First-principles data

* FeCoPtNi(100) surface (I-4m2, tetragonal), 7.3 Å film: HISS calculated band gap 0.00 eV
* Ge2Bi2Se5 (P-3m1, trigonal): GW (G₀W₀@r2SCAN) calculated band gap 0.61 eV
* Zr5TaZn4(110) surface (P4/mmm, tetragonal), 4.7 Å film: HISS calculated band gap 0.00 eV
* ordered WSi1.5Ge0.5(010) surface (Amm2, orthorhombic), 9.1 Å film: PBEsol calculated band gap 0.00 eV
* NbAuAl(11-20) surface (P6_3/mmc, hexagonal), 8.8 Å film: HSE06 calculated band gap 0.00 eV
* Ti8FeCo3In4 (P1): PBEsol calculated band gap 0.00 eV
* CoAs2O6(11-20) surface (P-31m, trigonal), 7.2 Å film: HSE06 (remark: not the ground state) calculated band gap 3.44 eV
* RbPtO6I(11-20) surface (P312, trigonal), 5.2 Å film: HSE06 calculated band gap 2.89 eV
* A15 W(110) surface, 4.4 Å film: r2SCAN calculated band gap 0.00 eV [lab value: bulk W (β, Pm-3n): band gap 0 eV (a metal, no gap)]
* ordered Hf0.5Ti0.5Se2 (C2/m, monoclinic), isolated sheet, 2 layers: HSE06+D3(BJ) calculated band gap 0.59 eV
* L10 CoNi: mBEEF calculated band gap 0.00 eV
* Ba2AlGa3O8 (P3, trigonal): M08-SO calculated band gap 7.13 eV
* Hf2Te(100) surface (C2/m, monoclinic), 7.5 Å film: HSE06 calculated band gap 0.00 eV
* PtAg2Cu3 (Pmmm, orthorhombic): HSE06 calculated band gap 0.00 eV
* LaAg2Sn(10-10) surface (P6_3/mmc, hexagonal), 12.4 Å film: HSE12 calculated band gap 0.00 eV
* Ta6Nb5(100) surface (C2/m, monoclinic), 5.9 Å film: HISS calculated band gap 0.00 eV